Simulation summary

Li8ZnCdN4 (space group P2/m, monoclinic) by DFT (PBEsol) (remark: doubtful) -> mean electronic relative permittivity 6.176, long-wavelength refractive index (mean over directions) 2.485